Calculated properties

## amorphous In-Zn oxide (In:Zn = 1:2), Zn atom (bonded to 4 O; 3.51 Å from the defect) at an O vacancy with one H 2.4 Å away (charge -1; as H on metal; the missing O was bonded to 2 In and 2 Zn; the metals nearest to the vacant site are In at 1.8 Å, Zn at 2.2 Å, In at 2.4 Å, Zn at 2.4 Å and Zn at 3.5 Å)
r2SCAN results
remark: not checked against measurements; a learned potential made the glass; it may ionize in a larger cell; metals trap two of the electrons, and in HSE06 such forms are almost never as stable as charge +1; without the cell's charged background, about 0.2 eV higher per unit of positive charge; with the core hole its sign may differ
initial-state Zn 1s binding-energy shift (relative to its element's mean in the defect-free film): -0.06 eV
initial-state Zn 1s binding-energy shift (relative to the same atom without the defect): 0.05 eV

## amorphous In-Zn-O with In:Zn = 1:3, Zn atom (bonded to 3 O; to 4 O without the defect; 1.87 Å from the defect) at an O vacancy (charge 0; the missing O was bonded to 4 Zn; nearest metals Zn at 1.6 Å, Zn at 1.8 Å, Zn at 1.9 Å, Zn at 2.1 Å and Zn at 3.5 Å)
r2SCAN results
remark: not checked against measurements; a learned potential made the glass; with the core hole its sign may differ
initial-state Zn 1s binding-energy shift (relative to its element's mean in the defect-free film): 0.78 eV
initial-state Zn 1s binding-energy shift (relative to the same atom without the defect): 0.80 eV

## amorphous Ga-Zn-O with Ga:Zn = 1:5, Zn atom (bonded to 4 O and 1 H; to 4 O without the defect; 2.24 Å from the defect) at interstitial H (charge -1; as H on metal; nearest metals Zn at 1.7 Å, Ga at 1.8 Å, Zn at 2.2 Å, Zn at 3.0 Å and Zn at 3.1 Å)
r2SCAN results
remark: not checked against measurements; a learned potential made the glass; usually not the lowest form at this charge; without the cell's charged background, about 0.2 eV higher per unit of positive charge; with the core hole its sign may differ
initial-state Zn 1s binding-energy shift (relative to its element's mean in the defect-free film): -0.11 eV
initial-state Zn 1s binding-energy shift (relative to the same atom without the defect): 0.06 eV

## amorphous InGaZnO_x (In/Ga/Zn molar ratio 2/1/3), Zn atom (bonded to 4 O; 3.76 Å from the defect) at an O vacancy holding one H (charge -1; as H on metal; the missing O was bonded to 3 In; nearest metals In at 2.1 Å, In at 2.6 Å, In at 2.6 Å, Ga at 2.6 Å and Ga at 3.1 Å)
r2SCAN results
remark: not checked against measurements; a learned potential made the glass; the structure isn't a minimum in HSE06; it may ionize in a larger cell; metals trap two of the electrons, and in HSE06 such forms are almost never as stable as charge +1; without the cell's charged background, about 0.2 eV higher per unit of positive charge; with the core hole its sign may differ
initial-state Zn 1s binding-energy shift (relative to its element's mean in the defect-free film): 0.05 eV
initial-state Zn 1s binding-energy shift (relative to the same atom without the defect): 0.05 eV